DFT results

When platinum dibismuthide [Fm3̄m, no. 225] is calculated with r2SCAN+rVV10, the density is 13.07 g/cm³, the cohesive energy is 3.94 eV/atom and the states at Fermi level is 0.36 per eV per atom. Measurements on PtBi2 (pyrite, Pa-3) find a density of 13.526 g/cm³ (298 K).
When HgZn₂S₃ [P6₁, no. 169] is calculated with r2SCAN+rVV10, the density is 5.58 g/cm³, the energy above competing phases is 25 meV/atom and the cohesive energy is 2.93 eV/atom.
When Li₂V₈Au₃H₇ [I4̄m2, no. 119] is calculated with r²SCAN, the density is 8.11 g/cm³, the cohesive energy is 3.61 eV/atom and the states at Fermi level is 0.251 per eV per atom.
We ran r²SCAN on TiIrBe₂ [Fm3̄m, no. 225] and found that its density is 9.47 g/cm³, its energy above competing phases is 134 meV/atom, its cohesive energy is 5.45 eV/atom and its states at Fermi level is 0.30 per eV per atom.
When K₂NbMo₅S₆ [Pm, no. 6] is calculated with r2SCAN+rVV10, the density is 4.78 g/cm³, the energy above competing phases is 63 meV/atom, the cohesive energy is 5.02 eV/atom and the states at Fermi level is 0.22 per eV per atom.
We ran r²SCAN on TlMnSe₂ [I4̄m2, no. 119] and found that its density is 6.58 g/cm³, its cohesive energy is 3.16 eV/atom and its states at Fermi level is 0.44 per eV per atom.
When SrCdSi₂O₆ [C2/c, no. 15] is calculated with r²SCAN, the density is 4.60 g/cm³, the energy above competing phases is 15 meV/atom and the cohesive energy is 5.73 eV/atom.
We ran r²SCAN on barium chlorite [C2, no. 5] and found that its density is 3.49 g/cm³, its energy above competing phases is 432 meV/atom and its cohesive energy is 3.13 eV/atom.
When SrIrAs [P213] is calculated with r²SCAN, the density is 8.42 g/cm³, the energy above competing phases is -28 meV/atom, the cohesive energy is 4.83 eV/atom and the states at Fermi level is 0.21 per eV per atom.
When aluminium oxyhydroxide [Pmn2₁, no. 31] is calculated with r²SCAN, the density is 3.54 g/cm³, the energy above competing phases is 26 meV/atom and the cohesive energy is 5.37 eV/atom. In the lab, AlO(OH) (Pmn21) shows a density of 3.533 g/cm³ (δ).
When Ru₂Os₈B₁₃H [R3m, no. 160] is calculated with r²SCAN, the density is 13.62 g/cm³, the cohesive energy is 6.92 eV/atom and the states at Fermi level is 0.21 per eV per atom.
When KBaBiSb₂ [Imm2, no. 44] is calculated with r2SCAN+rVV10, the density is 5.82 g/cm³, the energy above competing phases is 29 meV/atom, the cohesive energy is 2.98 eV/atom and the states at Fermi level is 0.39 per eV per atom.